We ran PBE0-D3(BJ) on r2SCAN+rVV10 geometries on one NO molecule in amorphous SiN:H network in which H makes up 20% of the atoms (Si44N62H26 cell) (bottleneck of the migration path in one cell (ring of 8 Si, 8 N), centred 1.18 Å from the nearest unperturbed host atom, with a shortest contact of 1.94 Å between N and N) (remark: not checked against measurements; the glass is a bond-switching model; the search can miss sites where the gas takes an electron or reacts; for the intact gas, which may also react with the glass; the gas is partly an ion, which semilocal DFT favours) and found that its permeation activation energy E_P (maximum along the most favorable pathway through the glass, measured from the free gas) is 1.47 eV and its energy barrier for diffusion along the easiest path through the glass (highest point minus lowest-energy site) is 1.52 eV.